Simulation summary

Task: estimate the ωB97M-V//ωB97X-D3(BJ) result for the gas-phase dissociation i-C4H10⁺ → tBu⁺ + H (parent molecule: isobutane) (remark: not checked against measurements).
Answer: fragmentation energy at 0 K 0.43 eV

Q: What does ωB97M-V//ωB97X-D3(BJ) give for PBr3⁺ formation from gaseous POBr3⁺ by neutral loss of O (remark: not checked against measurements)?
A: The fragmentation energy at 0 K is 3.85 eV.